Within r2SCAN+rVV10, a LuBiO<sub>4</sub>(1 1 1) slab (P2<sub>1</sub>/c, monoclinic) (remark: about 0.5 eV less on a face of like energy; a learned potential puts a cut that couldn't be used 0.32 J/m² lower) is found to have an ionization potential (semilocal DFT) of 6.64 eV and an EA (semi-local DFT) of 5.24 eV.

Within r2SCAN+rVV10, RbBaBiTeO<sub>6</sub> (F-43m, cubic) is found to have a cell volume per atom of 15.2 Å^3/atom.

Within r2SCAN+rVV10, a HoGeTe<sub>3</sub>(0001) slab (R-3, rhombohedral) (against: TiO2) (remark: 4f levels left out) is found to have an ionization potential (semilocal DFT) of 5.80 eV and an EA (semi-local DFT) of 4.84 eV.

Within r2SCANh, TaPtAl (F-43m) is found to have a cell volume per atom of 18.2 Å^3/atom.

Within r2SCAN+rVV10, CuGaGeSiP<sub>4</sub> (I-4, tetragonal) is found to have a magnetic moment per atom of 0.00 μB per atom.

aluminum oxyhydroxide (Cm, monoclinic) was studied in r2SCAN, where its magnetic moment per atom equals 0.00 μB per atom.

Within r2SCAN, RbAgZrTe<sub>2</sub>S (P2<sub>1</sub>/m, monoclinic) is found to have a cell volume per atom of 29.7 Å^3/atom.

Within r2SCAN+rVV10, Cu<sub>2</sub>CdGeO<sub>4</sub> (I-42m, tetragonal) is found to have a magnetic moment per atom of 0.00 μB per atom.

Within r2SCAN, the (10-12) surface of BaPd2Sn (P63/mmc) is found to have a specific surface energy of 0.82 J m⁻².

Within r2SCAN, against HSE06's band edges, hydrogen in an interstitial position in YCu<sub>2</sub>ScTeSe<sub>3</sub> (Pm, monoclinic) is found to have a donor ionization energy of 1.11 eV, an E<sub>A</sub> − E<sub>V</sub> of 0.18 eV, an energy separation between the deepest defect level and the nearest band edge of 0.18 eV and a ΔE<sub>form</sub>(H_i, q = +1) at the VBM of 1.48 eV.

Ru<sub>2</sub>NbSn (I4/mmm, tetragonal) was studied in r2SCAN, where its magnetic moment per atom equals 0.00 μB per atom.

Within PBEsol, RbTa<sub>7</sub>Mo<sub>2</sub>N<sub>10</sub> (P-6m2, hexagonal) is found to have a cell volume per atom of 11.0 Å^3/atom.

Within r2SCAN, MgGeP2 (Pca21) is found to have a bulk modulus B<sub>0</sub> of 71 GPa.

ScSnO<sub>2</sub> (R-3m, rhombohedral) was studied in r2SCAN, where its formation energy of the most stable exchange antisite pair equals 2.44 eV.

a Cs<sub>3</sub>Pb<sub>4</sub>CuF<sub>12</sub>(1 1 2) slab (Immm, orthorhombic) was studied in r2SCAN (remark: a learned potential puts a cut that couldn't be used 0.11 J/m² lower), where its ionization potential (semilocal DFT) equals 4.36 eV and its EA (semi-local DFT) equals 1.56 eV.

Within r2SCAN+rVV10, Li<sub>3</sub>Lu<sub>3</sub>Pd<sub>4</sub>Te<sub>14</sub> (P3m1, trigonal) is found to have a cell volume per atom of 25.9 Å^3/atom.

PbMg<sub>31</sub>Zn<sub>8</sub>O<sub>40</sub> (I4/m, tetragonal) was studied in HSE06, where its computed bandgap equals 3.08 eV.

a Ba<sub>2</sub>BiInO<sub>6</sub>(1 1 0) slab (Fm-3m, cubic) was studied in r2SCAN, where its specific surface energy equals 1.20 J m⁻².

an Y<sub>2</sub>Bi<sub>2</sub>O(2 0 -1) slab (C2/m, monoclinic) was studied in r2SCAN+rVV10, where its specific surface energy equals 0.64 J m⁻².

Cs<sub>2</sub>NiAl<sub>4</sub>Si<sub>2</sub> (I4/mmm, tetragonal) was studied in PBEsol, where its density ρ equals 3.82 g/cm^3, its energy relative to the most stable decomposition products equals 30 meV/atom and its density of states at the Fermi level equals 0.20 per eV per atom.

Within r2SCAN+rVV10, RuGe<sub>20</sub>Te<sub>2</sub> (P-3m1, trigonal) is found to have a bulk modulus B<sub>0</sub> of 75 GPa.

Cs<sub>3</sub>Pa<sub>3</sub>As<sub>2</sub>P<sub>4</sub> (P-3m1, trigonal) was studied in r2SCAN, where its computed smallest direct gap equals 1.43 eV.

Ti<sub>2</sub>GaAl (P4/mmm, tetragonal) was studied in r2SCAN, from the Fermi surface, where its mean plasma frequency equals 4.87 eV.

MgZnTe<sub>2</sub> (I-42d, tetragonal) was studied in r2SCAN, where its bulk modulus B<sub>0</sub> equals 43 GPa.

Within a learned potential, harmonic, on a structure that the potential relaxed and DFT didn't, Ba<sub>2</sub>HfZrPd<sub>4</sub> (P4/mmm, tetragonal) is found to have a minimum optical mode frequency at Γ from a machine-learning force field (MLFF, imaginary modes negative) of 49 cm-1, a highest Γ-point phonon frequency without LO-TO splitting (machine-learning potential) of 178 cm-1, a lowest cell-doubling zone-boundary phonon frequency (MLIP, imaginary modes shown as negative) of 27 cm-1, a most negative phonon frequency (MLIP, 0 if no imaginary modes) of 0 cm-1, a phonon ω<sub>max</sub> (MLIP) of 190 cm-1 and a first moment of the normalised phonon DOS from a machine-learned potential of 101 cm-1.

Hf<sub>8</sub>Cu<sub>5</sub>Pb<sub>2</sub> (P4<sub>2</sub>/mnm, tetragonal) was studied in r2SCAN, where its cell volume per atom equals 19.1 Å^3/atom.

BaSc4Ti22Tc24 (P4/mmm) was studied in r2SCAN, where its density ρ equals 7.30 g/cm^3, its energy relative to the most stable decomposition products equals 28 meV/atom, its crystal binding energy relative to isolated atoms equals 5.78 eV/atom and its density of states at the Fermi level equals 0.81 per eV per atom.

Within r2SCAN, BaCa(O<sub>2</sub>)<sub>2</sub> (C2/m, monoclinic) is found to have a magnetic moment per atom of 0.00 μB per atom.

Within the study of a defect (r2SCAN, along one configuration coordinate), an arsenic atom occupying a selenium lattice site in Zn<sub>2</sub>Al<sub>2</sub>Se<sub>5</sub> (C2, monoclinic) is found to have a defect luminescence FWHM at 300 K of 0.41 eV and a Huang–Rhys parameter S of the defect center of 22.7.

Within r2SCAN, CsSc<sub>6</sub>Te<sub>8</sub> (P2/m, monoclinic) is found to have a density ρ of 4.80 g/cm^3, an energy relative to the most stable decomposition products of 16 meV/atom, a crystal binding energy relative to isolated atoms of 4.29 eV/atom and a density of states at the Fermi level of 0.36 per eV per atom.

Within r2SCAN, Nb2GaGe2Si (Pmma) is found to have an enthalpy of formation of -0.31 eV/atom.

La<sub>2</sub>TiIrO<sub>6</sub> (P2<sub>1</sub>/c, monoclinic) was studied in r2SCAN, where its cell volume per atom equals 12.6 Å^3/atom.